Computed values

compound & space group & case & method & calculated bandgap [eV] \\
\hline
Tl$_2$SrPbBr$_6$ & No. 146 & - & DD-PBE0 & 5.16 \\
OsGaIn & No. 107 & - & LMBJ & 0.00 \\
TiSnTaSe$_6$ & No. 156 & -2% (10$\bar{1}$0) biaxial strain & rev-vdW-DF2 & 0.00 \\
TiNbSiC & No. 187 & fixed TiNbGaC cell & DFT (LDA) & 0.00 \\
TiV2Si2C5 & P3m1 & - & AM05 & 0.00 \\
Ga$_2$PN & No. 26 & - & OFR2 & 0.27 \\
Ca$_5$As$_8$ & No. 12 & - & DSH & 1.28 \\
chalcopyrite BeSiN2 & I-42d & at 10 GPa & DSH & 5.73 \\
Mg$_2$Cd$_3$S$_5$ & No. 160 & +1.5% (0001) biaxial strain & AM05 & 1.77 \\
Ta$_2$WO$_8$ & No. 8 & - & hybrid DFT (HSE06) & 3.01 \\
Ga2AlB2N5 & Imm2 & - & hybrid DFT (HSE06) & 4.20 \\
HfTe & No. 109 & - & sX-LDA & 0.00 \\